Crystal; Symmetry; Case; Theory; Remark; Formation energy [eV]
rhombohedral VTi₃C₃N; No. 160; v_C⁰ (site 1 of 3), 32-atom cell, chemical potentials of the pure elements; HSE06; doubtful: it includes the strain energy of another functional's geometry; 1.27
Au4Al; I4/m; neutral H interstitial, 25-atom cell, Au-rich; WC; doubtful: it includes the strain energy of another functional's geometry; 0.67
FeCoAl12; Amm2; neutral Al vacancy (next to 9 Al and 2 Co), 28-atom cell, from the pure elements; HSE06; doubtful: it includes the strain energy of another functional's geometry; 0.51
tetragonal RuCoNi₂Si₈; No. 139; V_Si⁰ (site 1 of 2), 24-atom cell, chemical potentials of the pure elements; r2SCAN; -; 1.85
tetragonal BaPtZn₃; No. 107; V_Zn⁰ (4-fold site), 25-atom cell, chemical potentials of the pure elements; r²SCAN+SOC; -; 0.72
InAlI4; P21/m; neutral In vacancy, 24-atom cell, from the pure elements; HSE06; doubtful: it includes the strain energy of another functional's geometry; 1.27
monoclinic ordered Ga₁.₂₅Al₀.₇₅NP; No. 6; V_N⁰ (site 2 of 4), 32-atom cell, chemical potentials of the pure elements; r²SCAN+rVV10; -; 2.81
tetragonal Sr₄Au₃Bi; No. 139; V_Au⁰ (8-fold site), 32-atom cell, chemical potentials of the pure elements; HSE06; doubtful: it includes the strain energy of another functional's geometry; 1.24
rhombohedral Cu₄GaP₁₀; No. 160; V_Cu⁰ (4-fold site), 30-atom cell, chemical potentials of the pure elements; PBEsol; -; 1.86
monoclinic Zr₃Ni₂Si₄; No. 12; V_Zr⁰ (12-fold site), 27-atom cell, chemical potentials of the pure elements; rMS-RPBEl; doubtful: it includes the strain energy of another functional's geometry; 4.16
hexagonal LaHCl₂; No. 194; V_La⁰, 32-atom cell, chemical potentials of the pure elements; r²SCAN+D3(BJ); -; 8.92
rhombohedral Ba₂IrCu; No. 160; Cu_Ir⁰, 28-atom cell, chemical potentials of the pure elements; PBEsol; -; 0.27
Zn8SSeTe6; Pmm2; neutral Te-on-Zn antisite (next to 1 S and 3 Te), 32-atom cell, from the pure elements; r²SCAN+D3(BJ); -; 3.49
monoclinic ordered In₀.₈₇₅Ga₀.₁₂₅P₀.₈₇₅As₀.₁₂₅; No. 6; V_In⁰ (site 5 of 7), 32-atom cell, chemical potentials of the pure elements; PET-OMat-S (machine-learned potential); -; 3.64
trigonal CaScCu₂Ga₂; No. 164; V_Cu⁰, 36-atom cell, chemical potentials of the pure elements; HSE06; doubtful: it includes the strain energy of another functional's geometry; 1.46
cubic Ti₂MoAu; No. 225; V_Au⁰, 32-atom cell, chemical potentials of the pure elements; HSE06; doubtful: it includes the strain energy of another functional's geometry; 2.48
monoclinic GaAlO₃; No. 8; Ga_Al⁰ (site 1 of 3), 30-atom cell, chemical potentials of the pure elements; HSE06; -; 3.22
tetragonal Pd₁₂AuIn₃; No. 123; V_In⁰ (site 1 of 2), 32-atom cell, chemical potentials of the pure elements; PBEsol; -; 3.57
tetragonal TiRh₄Zn₂Ga; No. 123; Zn_Ga⁰, 32-atom cell, chemical potentials of the pure elements; r2SCAN; -; 0.73
W2Mo4C5Si; P3m1; neutral W-on-Mo antisite (site 4 of 4), 48-atom cell, from the pure elements; r²SCAN+SOC; doubtful: it includes the strain energy of another functional's geometry; 0.01
tetragonal Ti₂FeCoSb₂; No. 115; Co_Fe⁰, 24-atom cell, chemical potentials of the pure elements; r2SCAN; -; -0.96
tetragonal AgSn₂GeAs₄; No. 121; Ge_Sn⁰, 32-atom cell, chemical potentials of the pure elements; mBEEF; doubtful: it includes the strain energy of another functional's geometry; 0.20
monoclinic CaPd₆Cu₆; No. 12; V_Cu⁰ (site 1 of 2), 26-atom cell, chemical potentials of the pure elements; HSE06; doubtful: it includes the strain energy of another functional's geometry; 1.17
monoclinic ordered Sn₀.₂Si₀.₈; No. 8; Sn_Si⁰ (site 4 of 5), Sn-rich environment, 30 atoms per supercell; LDA; doubtful: it includes the strain energy of another functional's geometry; 0.26
tetragonal ordered Mg₀.₂Cd₀.₈S; No. 119; Cdᵢ⁰, 30-atom cell, chemical potentials of the pure elements; r2SCAN; -; 3.14
TaRu3; C2/m; neutral Ta vacancy, 32-atom cell, Ta-rich; r²SCAN+SOC; -; 4.41
tetragonal HfRh₂Ga; No. 139; V_Ga⁰, 32-atom cell, chemical potentials of the pure elements; HSE06; doubtful: it includes the strain energy of another functional's geometry; 3.03
monoclinic ordered TiPtS₁.₅Se₂.₅; No. 6; V_Pt⁰ (site 2 of 2), 24-atom cell, chemical potentials of the pure elements; rVV10; -; 3.40
monoclinic K₂PbZrSe₄; No. 10; V_Pb⁰, 32-atom cell, chemical potentials of the pure elements; PBEsol; -; 2.65
monoclinic MgPd₆Ag₅; No. 12; V_Ag⁰ (site 1 of 3), 36-atom cell, chemical potentials of the pure elements; PET-MAD-S 1.6 (machine-learned potential); -; 1.48
monoclinic BaSb₂P; No. 12; Sb_P⁰, 32-atom cell, chemical potentials of the pure elements; optB88-vdW; doubtful: it includes the strain energy of another functional's geometry; 0.16
seligmannite CuPbAsS₃; -; Hᵢ⁰, 24-atom cell, chemical potentials of the pure elements; LDA; doubtful: it includes the strain energy of another functional's geometry; 0.56